formula & symmetry & system & method & remark & lowest optical phonon at the zone centre (negative if imaginary) [cm⁻¹] \\
\hline
PbMg5Se6 & C2/m & - & r²SCAN & - & 66.23 \\
ZnBi2Te & R3m & - & PBEsol+D3 & - & 27.11 \\
Au$_{2}$In$_{2}$Sn & P$\bar{3}$m1, No. 164 & - & PET-OMAD-S (machine-learned potential) & - & 48.66 \\
GaAlBSb$_{3}$ & Cm, No. 8 & - & SevenNet-0 (machine-learned potential) & - & 52.92 \\
SrMg$_{5}$ & P6/mmm, No. 191 & - & GGA-PBEsol & - & 54.37 \\
Cr$_{6}$FeNi$_{5}$ & Immm, No. 71 & - & MEAM (force field) & - & 81.31 \\
LiCd$_{2}$InSe$_{4}$ & I$\bar{4}$2m, No. 121 & - & PET-OMAD-S+D3(BJ) (machine-learned potential) & - & 45.74 \\
YTaO$_{4}$ & P$\bar{4}$m2, No. 115 & pressure: 10 GPa & GGA-PBEsol & - & -127.4 \\
V$_{2}$Mo$_{5}$ & C2/m, No. 12 & - & MACE-MPA-0 (machine-learned potential) & - & 134.6 \\
TaV$_{3}$Ni$_{4}$ & Pmm2, No. 25 & - & PET-OMat-S (machine-learned potential) & - & 103.8 \\
PbZnTe$_{2}$ & R3m, No. 160 & under biaxial strain of -2% in the (0001) plane & rVV10 & - & 20.90 \\
RbH$_{2}$I & Pmmn, No. 59 & - & PET-MAD-S 1.6+D3(BJ) (machine-learned potential) & - & -261.3 \\
TiBi2Sb & Cmc21 & - & GGA-PBEsol & - & 40.30 \\
C$_{10}$H$_{4}$F$_{3}$NO$_{2}$S & P2$_{1}$/c, No. 14 & - & rVV10 & - & 16.41 \\
PdInSn & R3m, No. 160 & - & SevenNet-0 (machine-learned potential) & - & 69.06 \\
Mn$_{2}$GaS$_{4}$ & Fd$\bar{3}$m, No. 227 & - & GGA-PBEsol & not the ground state & 72.34 \\